DFT results

Task: estimate the r²SCAN result for lanthanum iridium hydride (LaIrH6) (R-3m).
Answer: atomic volume 9.7 A^3/atom

In the lab, Co3C (Pnma) shows a formation enthalpy of 4 kcal/mol (298 K).
Task: estimate the r²SCAN result for Co3C (Pnma).
Answer: formation energy per atom 0.23 eV per atom